HSE06 on r2SCAN geometries run on InGaZnO4 (amorphous, low density, 5.53 g/cm³), O atom (bonded to 3 In; 3.22 Å from the defect) at an O vacancy (charge 0; the missing O was bonded to 3 In and 1 Ga; nearest metals In at 1.5 Å, Ga at 1.8 Å, In at 2.6 Å, In at 2.7 Å and Ga at 3.2 Å) (remark: such values missed their lab check; a learned potential made the glass; includes a lasting rearrangement of the glass) finished: quadrupole coupling C_Q of ¹⁷O = 3.02 MHz